Simulation summary

polar orthorhombic ZrO₂ with Te substituting for 12.5% of the cations (stress-free, single Zr₂₈Te₄O₆₄ special quasirandom structure, collective polarization reversal through the Pbcm intermediate with oxygen crossing the cation planes) was studied in r2SCAN+rVV10 (remark: not checked against measurements), where its switching barrier equals 155.6 meV per formula unit, its energy of the reversed state relative to the start, with the dopants left in place equals -1.2 meV per formula unit and its spontaneous polarization (half the charge switched along c) equals 74.1 μC/cm². CCC on CsCl-type RuSi(110) terminated by both Ru and Si was studied in rev-vdW-DF2 (remark: this method missed its lab check), where its formation energy (against CH4(g) and H2(g)) equals 6.23 eV. An O atom (neighbours In at 2.05 Å (which has 4 O), Zn at 2.10 Å (5 O), In at 2.24 Å (6 O), In at 2.29 Å (6 O)) in amorphous mixed oxide of indium, gallium and zinc in the atomic proportions 2:1:1 (defect-free, melt-quenched sample 3, broadened by 1 eV, energy scale aligned to the experimental peak of ZnO) was studied in r2SCAN with a full core hole (remark: such values missed their lab check; a learned potential made the glass), where its onset of the O K-edge absorption (where the cross-section reaches 0.25 Mb) equals 531.31 eV, its centroid of the O K-edge absorption (over 528 to 548 eV) equals 538.17 eV, its peak energy of the O K-edge absorption (1st of 2 peaks) equals 533.0 eV and its peak energy of the O K-edge absorption (2nd of 2 peaks) equals 538.0 eV. Copper impurity atoms dissolved in molybdenum hemicarbide [Pbcn, #60] (Δμ_i ≤ 0 and vacancy E_f ≥ 0 as the only bounds on the rich limits, no limits from other compounds) was studied in PBEsol on r2SCAN geometries (remark: not checked against measurements), where its equilibrium activation energy of diffusion as an interstitial, from its most stable site (Mo-rich) equals 3.67 eV and its equilibrium activation energy of diffusion as an interstitial, from its most stable site (C-rich) equals 3.97 eV.